[HSE06 ΔSCF] amorphous InGaZnO4 with an amorphous Al2O3 overlayer, Al atom (bonded to 5 O at 1.74 to 1.98 Å; 2.2 Å from the defect's centre; 2.9 Å into the amorphous Al2O3 from the interface) at an O vacancy (charge +2; 5.1 Å into the amorphous Al2O3 from the interface) in a stack (remark: atoms' shifts narrowly missed their lab check; one small model of the interface; includes a wider rearrangement of the stack; the frozen core made Al's shifts 12% off in test molecules): Al 2p core-level shift (CLS) referenced to the same atom in the defect-free cell = 1.02 eV
[PBEsol ΔSCF on r2SCAN geometries] α-Al2O3 (space group R-3c), N on O's site, charge +3, atom: Al with 5 O at 1.77 to 2.02 Å and 1 N at 2.09 Å, 2.1 Å from the defect (remark: such values missed their lab check, which had only other elements): Al 2p XPS chemical shift relative to the defect-free host = 1.53 eV
[HSE06 ΔSCF] Al2O3/GaN(0001) stack, Al atom (bonded to 5 O at 1.81 to 1.91 Å; 2.1 Å from the defect's centre; 1.8 Å into the amorphous Al2O3 from the interface at the Ga face (0001) of GaN) at an O vacancy (charge 0; 0.8 Å into the amorphous Al2O3 from the interface at the Ga face (0001) of GaN) in a stack (remark: atoms' shifts narrowly missed their lab check; one small model of the interface; the glass has partly ordered; the frozen core made Al's shifts 12% off in test molecules): Al 2p CLS vs. mean BE inside defect-free a-Al2O3 = -0.45 eV
[HSE06 ΔSCF on r2SCAN geometries] InGaZnO4 (space group P2/m), Al–O complex (Al_Ga–O_i), Ga and Zn ordered in rows, charge 0, on the O site with 1 Ga at 1.94 Å and 3 In at 2.21 to 2.23 Å, atom: Al with 5 O at 1.83 to 1.90 Å, part of the defect (remark: such values missed their lab check, which had only other elements): Al 2p binding energy minus that of aluminum substituting for gallium in charge state 0 = -0.08 eV